Simulation summary

Q: What does r2SCAN give for ordered LaGe0.5Si0.5 in Amm2?
A: The average interband dielectric loss factor ε″ over the 800–2500 nm band is 22.

Q: What does r2SCAN give for RhPt2Zn in P4/mmm?
A: The L* is 84, the a* value is 0.00, the CIELAB yellow-blue coordinate b* is 2 and the chroma C* is 2.